{"compound": "a-InGaZnO4 at a low density of 4.75 g/cm³", "system": "In atom (bonded to 5 O; 3.92 Å from the defect) at an O vacancy holding two H (charge +2; as one H on metal and a hydroxyl; the missing O was bonded to 2 In and 1 Ga; nearest metals Ga at 1.7 Å, In at 2.0 Å, In at 2.4 Å, Ga at 3.3 Å and Zn at 3.8 Å)", "method": "LAK on r2SCAN geometries", "remark": "such values missed their lab check, which had only other elements; a learned potential made the glass", "nuclear quadrupole interaction constant C_Q(¹¹⁵In) [MHz]": 304}
{"compound": "amorphous In-Ga-Zn oxide (In:Ga:Zn = 4:1:1)", "system": "In atom (bonded to 6 O; 3.44 Å from the defect) at interstitial H (charge -1; as a hydroxyl; nearest metals Zn at 2.3 Å, Ga at 2.5 Å, In at 2.5 Å, Zn at 2.7 Å and Ga at 2.8 Å)", "method": "HSE06 on r2SCAN geometries", "remark": "such values missed their lab check, which had only other elements; a learned potential made the glass; it may ionize in a larger cell; metals trap two of the electrons, and in HSE06 such forms are almost never as stable as charge +1; the sign means little, as η is near 1", "nuclear quadrupole interaction constant C_Q(¹¹⁵In) [MHz]": 224}
{"compound": "amorphous phase of In-Ga-Zn-O with 2:1:1 cation stoichiometry", "system": "In atom (bonded to 5 O; 2.03 Å from the defect) at an O vacancy (charge +2; the missing O was bonded to 1 In, 1 Ga and 2 Zn; nearest metals Zn at 1.9 Å, Ga at 2.0 Å, In at 2.0 Å, Zn at 2.7 Å and Zn at 3.7 Å)", "method": "r2SCAN meta-GGA", "remark": "such values missed their lab check, which had only other elements; a learned potential made the glass; includes a lasting rearrangement of the glass", "nuclear quadrupole interaction constant C_Q(¹¹⁵In) [MHz]": 223, "EFG tensor asymmetry": 0.72}